Computed values

compound  symmetry  functional  remark  Hill-averaged shear modulus GH [GPa]  Young's modulus (Voigt–Reuss–Hill average) [GPa]  ν (Hill average)  vL (polycrystal) [km/s]  transverse elastic wave velocity in the polycrystal [km/s]  Debye temperature from elastic constants [K]
K4IrS4  C2/m  MACE-MPA-0 (machine-learned potential)  not the ground state  8.44  22.10  0.310  3.216  1.688  181.5